Calculated properties

When NiPt₃Si₄ (nickel platinum silicide) (P2₁/m) is calculated with r2SCAN, the mass density is 10.97 g cm⁻³, the signed distance to the hull of all other phases (positive above) is 5 meV/atom, the cohesive energy is 5.68 eV per atom and the total density of states (TDOS) at E_F is 0.25 per eV per atom. We ran r2SCAN on the (010) surface of Ta2NiRu (Cmcm) and found that its surface energy is 2.43 J m-2.